First-principles data

Crystal & Symmetry & System & Functional & Remark & Result \\
\hline
InAuCa & Pnma & (100)-oriented surface, 10.9 Å thick layer & r2SCAN+D4 & - & mean density of states in a window of roughly ±0.2 eV centred on EF 0.496 states/eV per atom \\
PtCo₂Ir & P4/nmm & - & DFT (PBEsol) & - & speed of sound (shear waves, polycrystal) 2.778 km/s; elastic Debye temperature θD 396.6 K \\
RbFr₄Br₅ & Immm & (010)-oriented surface, 10.9 Å thick layer & PET-MAD-S 1.6 (machine-learned potential) & - & surface formation energy 0.10 J m⁻² \\
tetragonal PbTiO3 & P4mm & Ag substituting for Ti, 1 in 8 & r2SCAN+rVV10 & doubtful: the moment doesn't fit the electron count, so bands are partly filled on this k-mesh & total spin magnetic moment of the cell 0.852 μ_B; max. atomic spin moment ms 0.348 μ_B \\
Rh₃V & Pm3̄m & Co(V) defect, 1 in every 8 substituted & SevenNet-0 (machine-learned potential) & - & substitutional energy 1.67 eV \\
Ga₂Co & Fddd & Ni(Co) defect, 1 in every 12 substituted & r2SCAN meta-GGA & - & mean density of states in a window of roughly ±0.4 eV centred on EF 0.536 states/eV per atom \\
Y₂CaSr₃O₆ & Cm & - & DFT (PBEsol) & - & mean density of states in a window of roughly ±0.4 eV centred on EF 0.215 states/eV per atom; mixing enthalpy with respect to P3̄m1 Ca₂YO₃ and P3̄m1 Sr₂YO₃ 9.877 meV/atom \\
gupeiite (Fe₃Si) & - & Pb(Fe) defect (next to 4 Fe and 4 Si), 1 in every 24 substituted & r2SCAN meta-GGA & - & lattice parameter a 5.725 Å; average bond length at the dopant site (8 nearest neighbors) 2.686 Å; atomic volume change ΔΩ/Ω0 5.683 % \\
Ga₃AlHg₂Se₄Te₄ & C2 & - & HSE06 hybrid DFT & - & average volume per atom 29.6 A^3/atom \\
RuCrMo₂N₄ & P3̄m1 & - & MACE-MPA-0 (machine-learned potential) & doubtful: the cell is unstable against strain in DFT & C44 123.6 GPa; Poisson's ratio from the Hill-averaged bulk and shear moduli 0.312; polycrystalline longitudinal sound velocity 7.765 km/s; speed of sound (shear waves, polycrystal) 4.059 km/s; elastic Debye temperature θD 637.3 K \\
ScInN₂ & Pmc2₁ & (010)-oriented surface, 12.2 Å thick layer & PET-OMat-S (machine-learned potential) & - & surface formation energy 1.28 J m⁻² \\
Yb3InC & Pm-3m & N substituting for C, 1 in 7 & r2SCAN+rVV10 & - & mean density of states in a window of roughly ±0.4 eV centred on EF 5.557 states/eV per atom \\
Zn₂Pt₃Mg₃ & P6₃/mcm & Ga(Zn) defect, 1 in every 8 substituted & DFT-LDA & doubtful: it includes the strain energy of another functional's geometry & substitutional energy -0.19 eV \\
In₃Zn₃Sc₂ & Pmmm & - & MACE-MPA-0 (machine-learned potential) & - & bulk modulus B0 65 GPa \\
MgCaLi₂Br₆ & R3 & - & DFT (PBEsol) & - & directional harmonic mean hole mass ⟨1/mh*⟩⁻¹ 0.920 mₑ \\
Zr₂Ge & - & film with its surfaces parallel to the (100) planes, thickness of about 8 Å, with substitution of the outermost Ge by Si & HSEsol & - & calculated band gap Eg 0.00 eV \\